Computed values

When La2HgZrO6 (space group Pnnm) is calculated with r2SCAN meta-GGA, the energy of formation is -3.0 eV/atom.

When Fe3Ir4Be (space group P-3m1) is calculated with r2SCAN meta-GGA, the calculated band gap is 0.0 eV.

When Ba2HgTl3 (space group P3m1) is calculated with r2SCAN meta-GGA, the energy of formation is -0.5 eV/atom.

We ran DFT (PBE) on PtSi2B2P4 (space group P1) and found that its energy above competing phases is 85 meV/atom.